First-principles data

* In3Al3Sb2As4 (space group P3m1), at 3 GPa: HSE06 ΔV/V_0 -4.446 %
* trigonal Ag3PO4 (trisilver phosphate) (space group P-3m1, #164), under uniaxial strain of +1% in the [11-20] direction: DD-PBE0 calculated E_g (direct) 3.070 eV
* triclinic In2SSnTe4 (space group P1, #1): PET-OMAD-S (machine-learned potential) mean atomic volume 35.8 Å³/atom
* tetragonal copper tantalum antimonide CuTa2Sb3 (space group P-4m2, #115): PET-OMat-S (machine-learned potential) (remark: without LO-TO splitting) ω_max(Γ) 191 cm^-1